At the HSE06 level, Zn on Ga's site next to Zn on Ga's site in zinc-blende GaP [F-43m] (charge -1, spin 1/2, about C2v symmetry, nucleus: Ga with 4 P at 2.36 to 2.38 Å, 5.91 Å from the atom with the most spin, mean of 2 alike) (remark: probably depends on the cell's size; rough, as it's sensitive to the k-mesh; the isotropic part lacks core polarization) shows an isotropic ⁶⁹Ga hyperfine coupling a of -15.6 MHz and an axial ⁶⁹Ga hyperfine coupling b (A∥ = a + 2b) of 4.67 MHz.
According to DD-PBE0 on HSE06 geometries, Mn on Ga's site next to Zn on Ga's site in wurtzite GaN [P63mc] (charge +1, spin 1, about Cs symmetry, nucleus: Ga with 4 N at 1.90 to 2.04 Å, 3.22 Å from the atom with the most spin, mean of 2 alike) has a quadrupole coupling eQVzz/h of ⁶⁹Ga of 28.0 MHz and a net spin on the atom (in its Voronoi cell) of 0.008 electrons.
According to HSE06-D3(BJ)//r2SCAN+rVV10, the reaction In* + 3 F* + N2H4(g) → In vacancy + InF3(N2H4)(g) at a top In atom (originally bonded to 3 O and 3 F) on fluorinated (111) surface of cubic bixbyite In2O3, 3.4 F atoms/nm² (1.78 nm² slab cell) (remark: not checked against measurements) has an overall reaction energy per atom removed of 4.64 eV.
At the HSE06 level, the complex formed by a substitutional Si impurity at the Zr site and a substitutional Si impurity at the Zr site (SiZr–SiZr) in monoclinic zirconium oxide (charge +1, spin 1/2, about C1 symmetry, nucleus: O with 1 Si at 1.65 Å and 2 Zr at 2.18 to 2.72 Å, 2.13 Å from the atom with the most spin) shows a net p spin on the atom (in its PAW sphere) of 0.297 electrons.
At the LAK on r2SCAN geometries level, a Ga atom (bonded to 4 O at 1.84 to 1.87 Å) in InGaZnO4 (amorphous, quench rate = 3 K/ps) (non-defective cell, melt-quench realization 6) (remark: such values missed their lab check; a learned potential made the glass) shows a quadrupole coupling C_Q of ⁷¹Ga of 10.9 MHz.
According to harmonic transition-state theory on rev-vdW-DF2, the reaction MoO2(acac)2* → MoO2(CH3C(O)CC(CH3)O)(acac)* + H* on Mo(110) precovered with 1.1 acac per nm² (1.75 nm² cell, acac: acetylacetonate) (remark: this method missed its lab check on clean surfaces' barriers; the program warned about an electronic state; the barrier may be far too high, as the path may not begin at the reactant's lowest pose; the search may have missed a lower arrangement of the layer; may be too fast, as any rise to the separated fragments isn't counted) has a log10 of the forward rate constant in s⁻¹ (200 °C) of 5.0, a log10 of the forward rate constant in s⁻¹ (300 °C) of 6.4 and a log10 of the forward rate constant in s⁻¹ (400 °C) of 7.4.
According to PBEsol, the band of the bend of OH bonded to Si (mixed with the Si-O stretch of OH bonded to Si; one mode per cell) at the reacting site after the step H2O(g) → OH* + H* (at the two atoms of one dimer (bare Si and bare Ge)) on silicon (001) (clean, 2x1 reconstruction) (2.4 nm² per periodic cell) (remark: not checked against measurements; the product may have lower forms) has an infrared intensity (per cell, field normal to the surface) of 79 km/mol.
According to r2SCAN, interstitial H near the Si(110)/SiO2 interface (4.4 Å deep in the amorphous SiO2 measured from interface #1, number of bonds: 1 to O for charge +1 e, 1 to Si for charge -1 e) (remark: one site in one model; one charge is only metastable; its depth differs with its charge; the same calculation in HSE06 missed its lab check) has a transition level above valence band of Si (+1/0) of 1.15 eV.
At the r2SCAN on r2SCAN+rVV10 geometries level, the adsorbed product of the step O-H* + Si2Cl6 → O-Si(SiCl3)Cl2* + HCl (SiCl3 = trichlorosilyl) on TiN(111) slab capped by a complete O plane in place of the next N plane, with one O–H bond per three capping O atoms (surface coverage 1.08 nm⁻²) (remark: an idealized termination; the product may have lower forms) shows a work function with the adsorbate of 4.47 eV.
At the r2SCAN+rVV10 level, the removal of one surface atom as SiO(g) on 4H-SiC(11-20), clean before adsorbing 14.9 O nm⁻² (1.07 nm² slab cell) (remark: not checked against measurements; a lower structure may exist; a rebuilt layer, which a real surface needn't reach; an upper bound) shows a removal energy (at the easiest site found, with any ligands taken from the surface) of 7.01 eV.
According to r2SCAN, nickel monoaluminide (NiAl) [Pm-3m, #221] (sheared along [1-10] on (110), cell otherwise free to relax) has a strain energy (at 1.4% shear strain) of 0.3 meV/atom, a strain energy (at 3.5% shear strain) of 1.8 meV/atom, a strain energy (at 7% shear strain) of 7.1 meV/atom, a strain energy (at 10.5% shear strain) of 15.4 meV/atom, a strain energy (at 14% shear strain) of 26.3 meV/atom and a strain energy (at 17.5% shear strain) of 39.3 meV/atom.
At the ωB97M-V/SMD//B3LYP-D4 with no outer waters level, the aqueous conversion of [Ti(C6H13NO3)(OH)2] (distorted octahedral, singlet, ligand bound by 2 alcohol O, 1 alcohol OH and 1 amine N, protonated at coordinated alcohol O) to [Ti(C6H12NO3)(OH)(H2O)] (octahedral, singlet, ligand bound by 3 alcohol O and 1 amine N) (balanced by liquid water; ligand, in any protonation state: triethanolamine) (remark: not checked against measurements) shows a standard Gibbs energy change at 25 °C of 2.8 kJ/mol.
At the PBEsol on HSE06 geometries level, the complex formed by a substitutional Ca impurity at the Hf site and a substitutional Zr impurity at the Hf site (CaHf–ZrHf) in monoclinic hafnium dioxide (charge -1, spin 1/2, about C1 symmetry, nucleus: Ca with 7 O at 2.20 to 2.39 Å, part of the defect, 2.36 Å from the atom with the most spin) (remark: this charge is never the stable one) shows a quadrupole coupling eQVzz/h of ⁴³Ca of -3.51 MHz and a net spin on the atom (in its Voronoi cell) of 0.014 electrons.
At the optB88-vdW//rev-vdW-DF2 level, the dissociation of adsorbed SiH2Cl2 into adsorbed SiHCl2 and H on Br-covered, Si-terminated tetragonal WSi2(112) (6.4 Br nm⁻²) (slab cell with a surface area of 1.24 nm²) (remark: the same calculation in rev-vdW-DF2 missed its lab check on clean surfaces' barriers; the layer has a lower arrangement that the search missed; the barrier may be too high, as the path starts above the reactants' lowest state; the surface itself rearranges; the layer rearranges into a higher form than its reference, and a lower one may exist; it binds differently on the clean surface) shows an energy of the transition state less that on the clean surface, both relative to the gas of 1.31 eV.
At the rev-vdW-DF2//r2SCAN+rVV10 level, the ligand transfer F* + B(CH3)3 → CH3* + BF(CH3)2, which hands CH3 to a top Hf atom (originally bonded to 6 F) on amorphous HfF4 (a-HfF4) (1.39 nm² slab cell) (remark: r2SCAN+rVV10 missed its lab check on barriers; a lower path may exist; one site of one small amorphous model) shows an activation barrier (from the adsorbed state) of 0.73 eV, a transition-state energy (relative to the separated reactants) of 0.36 eV, a reverse barrier (from the adsorbed products) of 0.09 eV and an overall barrier (largest rise from any state to a later one, desorption included) of 1.14 eV.
According to optB86b-vdW on r2SCAN geometries, vacancy-mediated Ni diffusion in zirconium disilicide (ZrSi2) [Cmcm, #63] (substitutional on the Si site, bound to V_Si, lattice parameters c < a < b) (remark: the same calculation in r2SCAN missed its lab check) has an activation energy of diffusion at a fixed vacancy concentration of 1.31 eV.
According to RPBE on r2SCAN geometries, interstitial Sb in IrO2 [P42/mnm] (remark: not checked against measurements; it pushes an atom of Ir off its site) has a solution energy (against bulk Sb) of 5.24 eV.
According to TASK on r2SCAN geometries, ZnSe (F-43m) with 6.25% of the Zn atoms replaced by In (1.4×10²¹ cm⁻³) (periodically repeated neutral dopants, lattice constants fixed at the undoped r2SCAN values, no SOC) (remark: not checked against measurements; its carriers are neither clearly free nor bound) has a shift of the valence band edge on doping (aligned at the host's cores) of 0.010 eV, a spectral weight kept by the valence band edge of 97 %, a share of the valence band edge on In of 0.7 % and a spin splitting of the valence band edge (minority minus majority) of 0.027 eV.
At the r2SCAN+rVV10//rev-vdW-DF2 level, an adlayer of CN on the Al-terminated (110) surface of D0₂₃-type ZrAl3 (slab cell with a surface area of 1.47 nm²) (remark: not checked against measurements; the surface itself rearranges; at best metastable in rev-vdW-DF2; lies above a mixture of thinner and denser layers in rev-vdW-DF2) shows a mean formation energy per adsorbate (5.4 per nm², against CH4(g), NH3(g) and H2(g)) of 2.42 eV.
According to r2SCAN-D4//ωB97X-D3(BJ), the reactant complex of the gas-phase ligand exchange Cu(acac)2 + Al(CH3)3 → Cu(acac)(CH3) + Al(acac)(CH3)2 (doublet; acac: acetylacetonate) (remark: not checked against measurements) has an enthalpy at 298 K relative to the separated reactants of -91.3 kJ/mol.
At the r2SCAN+rVV10 level, the reaction HfCl3* → HfCl2* + Cl* (further dissociation; following HfCl4 → HfCl3* + Cl*; the grafted Hf is bonded to one N of the surface) on bare cubic TaN(100), distorted (in-plane supercell area 1.54 nm²) (remark: not checked against measurements; the ideal slab's distortion is peculiar to this cell) shows a reverse barrier of 0.03 eV.
According to DD-r2SCAN, a substitutional Hg impurity at the Al site (HgAl) in corundum (aluminium oxide) (total magnetization (μB): 1 for q = 0, 0 for q = -1) (remark: such barriers missed their lab check, and real ones can be far lower) has a Marcus capture barrier (hole capture at charge -1) of 0.35 eV.
At the r2SCAN level, a Zn atom (bonded to 4 O and 1 H; to 4 O without the defect; 1.97 Å from the defect) at an O vacancy with one H 2.2 Å away (charge -1; as H on metal; the missing O was bonded to 1 Ga and 2 Zn; the metals nearest to the vacant site are In at 1.6 Å, In at 1.8 Å, Ga at 2.5 Å, Zn at 2.6 Å and Zn at 3.2 Å) in amorphous In-Ga-Zn-O (In:Ga:Zn = 2:1:3) (remark: not checked against measurements; a learned potential made the glass; the structure isn't a minimum in HSE06; metals trap two of the electrons, and in HSE06 such forms are almost never as stable as charge +1; includes a lasting rearrangement of the glass; without the cell's charged background, about 0.2 eV higher per unit of positive charge; with the core hole its sign may differ) shows an initial-state Zn 1s binding-energy shift (relative to its element's mean in the defect-free film) of 0.27 eV and an initial-state Zn 1s binding-energy shift (relative to the same atom without the defect) of 0.47 eV.
According to LAK with a full core hole on r2SCAN geometries, an O atom (neighbours In at 2.05 Å (which has 4 O), In at 2.11 Å (6 O), In at 2.28 Å (6 O)) in amorphous In-Ga-Zn-O (In:Ga:Zn = 3:2:1) (sample 5, generated by quenching, no defect introduced, smeared by 1 eV, energy axis anchored to the peak position measured for ZnO) (remark: not checked against measurements; a learned potential made the glass) has a peak cross-section of the O K-edge absorption (1st of 3 peaks) of 1.29 Mb, a peak cross-section of the O K-edge absorption (2nd of 3 peaks) of 0.58 Mb and a peak cross-section of the O K-edge absorption (3rd of 3 peaks) of 0.62 Mb.
At the r2SCAN level, an O atom (bonded to 1 In and 3 Zn; 3.56 Å from the defect) at interstitial H (charge -1; as a hydroxyl; nearest metals Ga at 2.4 Å, In at 2.6 Å, In at 2.7 Å, In at 2.7 Å and In at 3.2 Å) in amorphous In-Ga-Zn-O (In:Ga:Zn = 10:1:1) (remark: such values missed their lab check; a learned potential made the glass; metals trap two of the electrons, and in HSE06 such forms are almost never as stable as charge +1; includes a lasting rearrangement of the glass) shows a quadrupole coupling C_Q of ¹⁷O of 2.05 MHz and a field-gradient asymmetry η of 0.52.
At the r2SCAN+rVV10 level, a Br atom (in Br2Si; bonded to Si, and to Ir of the surface) of reacted SiBr4 (split into Br2Si (on Ir and O) and 2 × Br (on Ir)) on Ir(111), with a quarter layer of O in fcc hollows (2×2) (coverage 0.98 per nm²) (remark: other products may be lower) shows a bond length Br-Si of 2.36 Å, a bond length Br-Ir (to the surface) of 2.57 Å and a height above the adsorbate-free surface's top heavy atom of 1.4 Å.
According to r2SCAN-D4//ωB97X-D3(BJ), the pre-reaction complex for the gas-phase abstraction reaction Ga(CH3)3 + CF3 → Ga(CH2)(CH3)2 + CHF3 (multiplicity: doublet) (remark: not checked against measurements) has an enthalpy at 298 K relative to the separated reactants of -16.8 kJ/mol.
According to HSE06 ΔSCF on r2SCAN+rVV10 geometries, a Sn atom (in C2H7OSn; bonded to O and 2 C, and to O of the surface) of the adsorbed product of the step O-SnMe3* + H2O → O-SnMe2(OH)* + CH4 (earlier: SnMe4 binds at O-H and loses Me as CH4) on hydroxylated wurtzite ZnO(0001), with 5.6 bridging OH per nm² (coverage 0.92 per nm²) (remark: its lab check passed, but had no case like this; the slab has an unscreened polarization field; the slab's own field lowers the top's lines by roughly 0.2 eV against the substrate's; its calibration, in a metal, may not carry over; the product may have lower forms) has a core-level Sn 3d5/2 binding energy (from the vacuum level of the adsorbate-free surface, calibrated to one measured line) of 490.04 eV.
According to LAK on r2SCAN geometries, an O atom (bonded to 1 In, 1 Ga and 1 Zn at 1.82 to 2.10 Å) in amorphous In-Ga-Zn oxide (In:Ga:Zn = 1:1:2) (defect-free, quenched sample 7) (remark: such values missed their lab check; a learned potential made the glass) has a quadrupole coupling C_Q of ¹⁷O of 4.13 MHz.
According to PBEsol on r2SCAN geometries, amorphous Ir45Ta55 with one added Sb atom (largest interstitial voids as initial sites, relaxed, arithmetic mean over sites) (remark: the same calculation in r2SCAN missed its lab check; a learned potential made the glass; single hops understate the barrier to diffusion) has a barrier of the easiest single hop of 1.65 eV.
At the r2SCAN level, C(i) diffusion in pentatitanium trisilicide (Ti5Si3) [P6_3/mcm, #193] (highest saddle point along the three-dimensional migration path, C adjacent to 2 Si and 3 Ti) shows a Bader charge of C of -2.18 e and a Bader volume of C of 12.9 Å³.
At the r2SCAN+rVV10//rev-vdW-DF2 level, the dissociation of adsorbed CH3CH(CH3)CH3 into adsorbed CH3C(CH3)CH3 and H on the Al/Ru-terminated RuAl(110) surface (remark: not checked against measurements; the slab's lower magnetic state isn't used) shows a reaction energy (each species adsorbed separately) of 0.00 eV.